Computed values

crystal & system & method & remark & result \\
\hline
clean AlN(0001)-2×2 with Al adatoms & reaction AsH3(g) → AsH2* + H* (dissociative adsorption; AsH2 goes to the Al rest atom and H to the Al adatom) at an adatom and the nearest rest atom (bare Al and bare Al), 1.00 nm² cell & r²SCAN+rVV10 & - & change in the cell's outward dipole (at the transition state, from the surface before the step) 0.11 e Å; Hirshfeld charge of the reacting As atom (at the transition state) 0.08 e; Hirshfeld charge of the reacting H atom (at the transition state) -0.05 e \\
Si(100)-(2×1), with one H on each dimer atom & reaction Si-H* + Zr(NEtMe)4 → Si-NEtMe* + ZrH(NEtMe)3 (ligand's swap with surface hydrogen), 1.18 nm² cell & r²SCAN+rVV10 & crowded by its periodic images; the saddle covers only part of the step & change in the cell's outward dipole (at the transition state, from the surface before the step) 0.46 e Å; Hirshfeld charge of the reacting Si atom (at the transition state) 0.10 e; Hirshfeld charge of the reacting H atom (at the transition state) -0.10 e; Hirshfeld charge of the reacting Zr atom (at the transition state) 0.90 e; Hirshfeld charge of the reacting N atom (at the transition state) -0.23 e \\
H/Si0.5Ge0.5(100)-(2×1) at a coverage of one H on each dimer atom & etch step H2O2(g) → H2O (near the surface, with no covalent bond to it) + O (on the site's neighbour Ge and a further Ge), with the surface's Ge-Ge parted (the first reaction of H2O2 near the Si-Ge back bond of (*Ge)(*GeH)(*Si)SiH), near the site: one Ge that starts bonded to Si at 2.40, Ge at 2.43, Ge at 2.45 and Ge at 2.45 Å, 1.22 nm² cell & r²SCAN+rVV10 & one random arrangement of the alloy & change in the cell's outward dipole (at the transition state, from the surface before the step) -0.14 e Å; Hirshfeld charge of the reacting Ge atom (at the transition state) 0.05 e \\
clean In0.5Ga0.5As(110) surface & etch step *Ga + *AsH2 + HF(g) → *Ga-F + AsH3(g) (HF turning AsH2 into AsH3, with its F going to Ga; once the site has reacted with 2 HF), 1.46 nm² cell & r²SCAN+rVV10 & the alloy is an ordered stand-in; the saddle covers only a later part of the step & change in the cell's outward dipole (at the transition state, from the surface before the step) 0.07 e Å \\
a-SiO2 (4.1 OH/nm²) & reaction O-H* + SiH3(NsBu2) → O-SiH3* + HNsBu2 (first ligand exchange; NsBu2 = di-sec-butylamido), 1.45 nm² cell & r²SCAN+rVV10 & one patch of a glass that a learned potential made & change in the cell's outward dipole (after the step, with any gaseous product gone, from the surface before the step) 0.09 e Å \\
bare InP(110) & etch step *PH + HF(g) → F (on 1 In) + *PH-H (HF splitting its H-F bond; once the site has reacted with 1 HF), 1.47 nm² cell & r²SCAN+rVV10 & the saddle covers only a later part of the step & change in the cell's outward dipole (at the transition state, from the surface before the step) 0.08 e Å \\
diamond(100)-(2×1), with one H on each dimer atom & etch step (*C)2(*CH)CH + HCl(g) → (*C)(*CH)CHCl + *CH (HCl breaking the C-C back bond), 1.01 nm² cell & r²SCAN+rVV10 & - & change in the cell's outward dipole (at the transition state, from the surface before the step) -0.58 e Å; change in the cell's outward dipole (with the products adsorbed, from the surface before the step) -0.20 e Å \\
(100)-oriented germanium (2×1 surface, 1 OH + 1 H on each dimer, all OH on one side of the dimer row) & etch step (*Ge)2(*GeH)Ge(OH) + HF(g) + H2O(g) → (*Ge)(*GeH)GeF(OH) + *GeH + H2O(g) (HF breaking the Ge-Ge back bond, with H2O as the proton's relay), at the Ge that starts bonded to O at 1.80, Ge at 2.44, Ge at 2.45 and Ge at 2.52 Å, whose 2.44 Å bond breaks, 1.28 nm² cell & r²SCAN+rVV10 & - & change in the cell's outward dipole (at the transition state, from the surface before the step) 0.03 e Å; Hirshfeld charge of the reacting F atom (at the transition state) -0.21 e; Hirshfeld charge of the reacting O atom (at the transition state) -0.13 e; change in the cell's outward dipole (after the step, with any gaseous product gone, from the surface before the step) -0.23 e Å \\